## h-BN in P63/mmc, N on B's site next to O on N's site, at the measured lattice, charge 0, spin 1/2, about Cs symmetry, nucleus: B with 3 N at 1.44 to 1.45 Å, 3.25 Å from the atom with the most spin
HSE06 results
remark: in a test radical the isotropic part was over 25% off the all-electron value
isotropic component of the boron-11 hyperfine interaction: -0.07 MHz
b(¹¹B) (A∥ = a + 2b): 0.61 MHz

## (101) surface of α-cristobalite SiO2 with 4.9 Q³ silanols/nm², band of the umbrella of CH3 bonded to C (mixed with the bend of CH bonded to two C and Ru; C-C stretch of CH bonded to two C and Ru; 2 modes per cell) at the reacting site before the step O-Ru(EtCp)* + N2H4 → O-Ru(NHNH2)* + EtCpH (earlier: Ru(EtCp)(dmpd) binds at O-H and loses dmpd as Hdmpd; dmpd = 2,4-dimethylpentadienyl), simulation cell of 1.6 nm²
rev-vdW-DF2 results
remark: such values missed their lab check in r2SCAN+rVV10
harmonic band position averaged over modes with intensities as weights: 1361 cm⁻¹

## bare Ni(111) surface, ordered monolayer of the carboxylic acid C13H10O2 (R-COOH → RCOO* + ½ H2, R = biphenyl-4-yl)
r2SCAN+rVV10 on rev-vdW-DF2 geometries results
remark: not checked against measurements; a small difference, which magnifies errors
differential reaction energy per molecule from 3.21 to 3.85 molecules/nm² (negative = favorable): -2.6 eV
differential reaction energy per molecule from 3.85 to 4.81 molecules/nm² (negative = favorable): -2.0 eV

## Mg substituting for Ti at the (131) twin boundary in C54 TiSi2, 2.74 solute atoms per nm², with a the shortest axis and c the longest
r2SCAN + Landauer transport results
remark: this method missed its lab check on pure metals' clean boundaries; may not be converged
solute-induced increase in specific grain boundary resistance: 0.17 fΩ m²
specific resistance: 2.12 fΩ m²
electron reflection coefficient R (mean): 56.9 %
Landauer–Büttiker conductance per unit area: 0.2690 ×10¹⁵ S/m²

## the reaction OH* → H* + O* on Si-terminated Mo3Si(110) precovered with 11.8 O per nm², 1.35 nm² cell
rev-vdW-DF2 results
remark: this method missed its lab check on clean surfaces' barriers; the layer has a lower arrangement that the search missed; the surface itself rearranges; the layer rearranges into a higher form than its reference, and a lower one may exist
transition-state destabilization relative to the clean surface, both energies referenced to the gas (positive = less stable): -0.05 eV

## amorphous In-Zn mixed oxide with a molar In-to-Zn ratio of 1:1, O atom (bonded to 2 In and 2 Zn; 3.24 Å from the defect) at an O vacancy (charge 0; the missing O was bonded to 2 In and 2 Zn; nearest metals In at 1.4 Å, Zn at 1.7 Å, In at 2.6 Å, Zn at 2.7 Å and Zn at 3.0 Å)
r²SCAN results
remark: such values missed their lab check; a learned potential made the glass; it may ionize in a larger cell
nuclear quadrupole coupling constant C_Q of ¹⁷O: 2.61 MHz
quadrupolar asymmetry: 0.66

## columbium in Im-3m, #229, point defect Cl_{i}, p(Cl2) = 1 bar, compound formation neglected
PBEsol on rescaled r2SCAN geometries results
remark: not checked against measurements
base-10 logarithm of the solid solubility of chlorine at 100 °C in atoms per matrix atom: -16.2
base-10 logarithm of the solid solubility of chlorine at 400 °C in atoms per matrix atom: -11.0
base-10 logarithm of the solid solubility of chlorine at 800 °C in atoms per matrix atom: -8.5

## TaN in P-6m2, free-standing 0.72 nm thick (0001) film, 5 atomic layers, both faces Ta-terminated, with 6.7 F atoms/nm² adsorbed in an ordered layer on the top face, 300 K, current along [11-20]
PBEsol on rescaled r2SCAN geometries results
remark: not checked against measurements; functionals differ widely on its moments
Sharvin conductance per unit width with E_F shifted by -0.2 eV: 6.27 G₀/nm
Sharvin conductance per unit width with E_F shifted by -0.1 eV: 5.44 G₀/nm
Sharvin conductance per unit width with E_F shifted by +0.1 eV: 3.90 G₀/nm
Sharvin conductance per unit width with E_F shifted by +0.2 eV: 3.34 G₀/nm

## undercoordinated C atom substituting for Si in the topmost layer and bonded only to three C near the boundary between SiO2 and the polar faces of 4H-SiC (model 4), 0.9 Å into the 4H-SiC from interface 1, the Si face, (0001), of 4H-SiC against SiO2, total charge -1, reaction: C-H → bare C + H in a nearby bond
HISS results
remark: one path at one site in one model; the bonds that change differ from those named; the products have a lower arrangement; the same calculation in HSE06 missed its lab check
energy of the final state relative to the neutral passivated site alone and an electron at the conduction edge of 4H-SiC: 3.69 eV

## amorphous In-Ga-Zn oxide (In:Ga:Zn = 2:3:1), Zn atom (bonded to 5 O at 1.94 to 2.18 Å), defect-free, quenched sample 4
r2SCAN with semicore states results
remark: such values missed their lab check; a learned potential made the glass; the sign means little, as η is near 1
zinc-67 quadrupolar coupling C_Q: 15.2 MHz

## cation-codoped polar orthorhombic HfO2 containing Ca (3.12% of cation sites) and Mo (3.12% of cation sites), zero stress, single Hf30CaMoO64 SQS, single domain, axis 1 ∥ long axis, axis 3 ∥ P (fluorite reference)
r2SCAN+rVV10 results
remark: not checked against measurements
33 component of the piezoelectric strain tensor d: -2.0 pm/V
31 component of the piezoelectric strain tensor d: -4.2 pm/V
32 component of the piezoelectric strain tensor d: -1.9 pm/V
15 component of the piezoelectric strain tensor d: -3.0 pm/V
24 component of the piezoelectric strain tensor d: 7.2 pm/V
effective piezoelectric coefficient d33,f of a clamped film along c: -3.79 pm/V

## a-InGaZnO (In:Ga:Zn = 4:1:1), O atom (bonded to 3 In at 2.00 to 2.15 Å), no defects, quench #6
LAK on r2SCAN geometries results
remark: such values missed their lab check; a learned potential made the glass
nuclear quadrupole coupling constant C_Q of ¹⁷O: 5.16 MHz